[r2SCAN with HSE06 band edges] monoclinic Bi10 Mo3 O24 [C2], substitutional nitrogen impurity at the oxygen site, Wyckoff site 4c, atomic coordinates 0.18, 0.14, 0.84 (remark: further charges may be stable): transition level above valence band (+3/+2) = 0.27 eV, transition level below conduction band (+3/+2) = 3.55 eV, transition level above valence band (+2/-1) = 1.11 eV, transition level below conduction band (+2/-1) = 2.70 eV
[RPA+ on r2SCAN's orbitals] Y2O3, Cl migration by the vacancy mechanism, bixbyite, on O's site, paired with a vacancy of O, charge +1 (remark: At the highest saddle the closed shell isn't the lowest electronic state; If the spin changes on the way, to 2 unpaired electrons, the barrier in r2SCAN could be as low as 2.29 eV; r2SCAN's gap at that k-point is only 0.42 eV in one structure, and the RPA is unsure at small gaps; this method missed its lab check): migration barrier (in all three dimensions) = 2.44 eV
[r2SCAN] monoclinic N2 O1 Zr8 [C2/m], (100) surface plane, top layer a half layer of O, then Zr3N: outer atoms move out from slab middle (O) = -0.20 Å
[HSE06] Cu2ZnSi0.625Sn0.375S4 [Pmn21], disordered solid solution: gaps to the conduction edge at other points (near k = (0, 0, 0.4)) = 2.33 eV
[r2SCAN] cubic Ni2 Zn20 Zr1 [Fd-3m], dilute-limit Mn incorporation (remark: it replaces Ni; with a chemical potential of -1.3 eV for the replaced atom): heat of solution from its element = -0.37 eV
[r2SCAN] hexagonal Ag1 Lu1 Pb1 [P-62m], (10-10) surface plane, top layer a half layer of Ag1 Lu1 Pb1, then Ag: outer atoms move out from slab middle (Lu) = -0.27 Å, outer atoms move out from slab middle (Ag) = -0.36 Å, outer atoms move out from slab middle (Pb) = 0.51 Å
[r2SCAN] orthorhombic Gd1 Hf2 La1 O7 [Imma], neutral gadolinium vacancy, Gd-rich: defect formation energy = 12.53 eV
[r2SCAN] rhombohedral Cl12 Co1 Sc7 [R-3], (10-10) surface plane, top layer Cl, then Cl, a half layer of Sc2Cl2, ScCl, Cl, ScCl and CoSc, from the bulk band edges: ionization potential = 4.17 eV